Calculated properties

CaCu$_5$Si$_2$ (No. 71); DFT (r2SCAN); resistivity times mean free path along worst axis 12.3 ×10⁻¹⁶ Ω m²
Sr(PF$_6$)$_2$ (No. 115); r2SCAN+rVV10; shear modulus 6.2 GPa; Young's modulus 16.6 GPa; Poisson ratio 0.34; density 3.07 g/cm³; hydrostatic bulk modulus 17.6 GPa; universal anisotropy index 2.0
BaRhAl (Pnma); DFT (r2SCAN); elastic constant (C44) 21.0 GPa; elastic constant (C55) 7.9 GPa; elastic constant (C66) 17.8 GPa
Pr$_4$NdN$_5$ (No. 79); DFT (r2SCAN); nearest neighbours (Nd–N) 2.49 Å; nearest neighbours (Pr–N) 2.52 Å
Sr2CeN2Cl2 (I4/mmm); hybrid DFT (HSE06); computed least direct gap 2.64 eV; computed band gap with spin-orbit coupling 2.54 eV; computed least direct gap with spin-orbit coupling 2.54 eV
Sr$_3$AsN (No. 74); r2SCAN+rVV10; field gradient Vzz (As) -1.60 ×10²¹ V/m²; field gradient's asymmetry (As) 0.48; quadrupole coupling size (As) 12.0 MHz; highest NQR line (As) 6.23 MHz; field gradient Vzz (N) -0.33 ×10²¹ V/m²; field gradient's asymmetry (N) 0.63
In$_2$TeSe$_2$ (No. 12); r2SCAN+rVV10; mean Bader basin volume (In) 19.8 Å³; mean Bader basin volume (Te) 38.3 Å³; mean Bader basin volume (Se) 34.0 Å³
Rb$_2$NaRh$_3$F$_{12}$ (No. 166); DFT (r2SCAN); mean Bader charge (Rb) 0.94 e; mean Bader charge (Na) 0.90 e; mean Bader charge (Rh) 1.68 e; mean Bader charge (F) -0.65 e